Computed values

Calculations on the Ni interstitial in 4H-SiC [P6_3mc] (4H polytype, charge +2, spin 1, about C3v symmetry, nucleus: C with 4 Si at 1.91 to 1.95 Å and 1 Ni at 2.26 Å, 2.26 Å from the atom with the most spin, mean of 3 alike) with r2SCAN on HSE06 geometries (remark: in a test radical the isotropic part was over 25% off the all-electron value) yield a ¹³C isotropic hyperfine parameter a_iso of 24.2 MHz and a dipolar part of the ¹³C hyperfine interaction, (A∥ − A_iso)/2 of 5.86 MHz.

Calculations on Al at a substitutional site in cubic diamond (C) (charge 0, spin 1/2, about C3v symmetry, nucleus: C with 4 C at 1.52 to 1.56 Å, 4.17 Å from the atom with the most spin, mean of 3 alike) with PBEsol on HSE06 geometries yield a ¹³C isotropic hyperfine parameter a_iso of 0.29 MHz, a dipolar part of the ¹³C hyperfine interaction, (A∥ − A_iso)/2 of 1.97 MHz and a Voronoi atomic spin population ρ of 0.013 electrons.